DFT (PBEsol) gives the (11-20) facet of trigonal Al2CuNiPt in P3m1 (d_slab = 4.1 Å) a surface energy per unit area of 1.6 J/m2.